Calculated properties

r2SCAN+rVV10 predicts that isolated Ru atom on defective free-standing ML 1T-PtS₂ (one V_S, upper S sublayer) (at the saddle point for penetration through the sheet) has a height above the mid-plane of the sheet of 0.42 angstrom, a QTAIM charge of Ru of 0.57 e, a m_Hirshfeld(Ru) of 0.00 μ_B, a spin moment of the whole cell (N↑ − N↓) of 0 μ_B, a minimum Ru–S separation of 2.26 angstrom and a minimum Ru–Pt separation of 2.61 angstrom.
r2SCAN+rVV10 predicts that Al single atom + V_S(top) in free-standing 1H-WS₂ monolayer (at the saddle point for penetration through the sheet) has a height above the mid-plane of the sheet of 0.24 angstrom, a QTAIM charge of Al of 2.21 e, a m_Hirshfeld(Al) of 0.02 μ_B, a spin moment of the whole cell (N↑ − N↓) of 1 μ_B, a minimum Al–S separation of 2.16 angstrom and a minimum Al–W separation of 2.37 angstrom.
r2SCAN+rVV10 predicts that one Li atom on free-standing monolayer 1H-MoS2 with one S vacancy in the upper face, at 4% biaxial tension (at the transition state for passing through) has a height above the mid-plane of the sheet of -0.07 angstrom, a QTAIM charge of Li of 0.81 e, a m_Hirshfeld(Li) of 0.08 μ_B, a spin moment of the whole cell (N↑ − N↓) of 3 μ_B, a minimum Li–Mo separation of 2.24 angstrom and a minimum Li–S separation of 2.25 angstrom.
rev-vdW-DF2 predicts that one Mo atom on free-standing monolayer 1H-NbS2 with one S vacancy in the upper face (where it lands from above) (remark: the same calculation in r2SCAN+rVV10 missed its lab check) has a height above the mid-plane of the sheet of 1.87 angstrom.
r2SCAN+rVV10 predicts that isolated Mg atom on defective free-standing ML 1T-PtSe₂ (one V_Se, upper Se sublayer) (adsorbed from above) (remark: this method missed its lab check) has a height above the mid-plane of the sheet of 1.27 angstrom.
rev-vdW-DF2 gives one Ni atom on substrate-free monolayer 1H-TaS₂ with an isolated O_S point defect in the top S sublayer (at the saddle point for penetration through the sheet) a height above the mid-plane of the sheet of 0.41 angstrom, a QTAIM charge of Ni of 0.05 e, a m_Hirshfeld(Ni) of 0.00 μ_B, a spin moment of the whole cell (N↑ − N↓) of 0 μ_B, a minimum Ni–S separation of 2.16 angstrom and a minimum Ni–Ta separation of 2.48 angstrom.
r2SCAN+rVV10 predicts that one Cr atom on substrate-free monolayer 1H-WSe₂ with an isolated O_Se point defect in the top Se sublayer (at the saddle point for penetration through the sheet) has a height above the mid-plane of the sheet of -1.09 angstrom, a QTAIM charge of Cr of 0.82 e, a m_Hirshfeld(Cr) of 1.71 μ_B, a spin moment of the whole cell (N↑ − N↓) of 0 μ_B, a minimum Cr–W separation of 2.27 angstrom and a minimum Cr–Se separation of 2.31 angstrom.
r2SCAN+rVV10 predicts that one Pb atom on substrate-free monolayer 1H-MoS₂ with a Mo-centred vacancy including three of its first-shell S atoms (cut from the top face) (as adsorbed, bottom-side approach) (remark: this method missed its lab check) has a height above the mid-plane of the sheet of -2.79 angstrom.
r2SCAN+rVV10 gives one Cr atom on free-standing monolayer 1H-WS2 with a vacancy of one W and three of its S neighbours (cut from the upper face) (where it lands from below) (remark: this method missed its lab check) a height above the mid-plane of the sheet of -0.34 angstrom.
r2SCAN+rVV10 predicts that one In atom on free-standing monolayer 1T-PtSe2 with one Pt vacancy (where it lands from below) (remark: this method missed its lab check) has a height above the mid-plane of the sheet of -2.24 angstrom.
r2SCAN+rVV10 predicts that one Zn atom on free-standing monolayer 1H-MoSe2 with a vacancy of one Mo and three of its Se neighbours (cut from the upper face) (where it lands from below) (remark: this method missed its lab check) has a height above the mid-plane of the sheet of -1.04 angstrom.
r2SCAN+rVV10 gives one Sn atom on substrate-free monolayer 1H-WS₂ with an isolated O_S point defect in the top S sublayer (as adsorbed, bottom-side approach) (remark: this method missed its lab check) a height above the mid-plane of the sheet of -4.20 angstrom.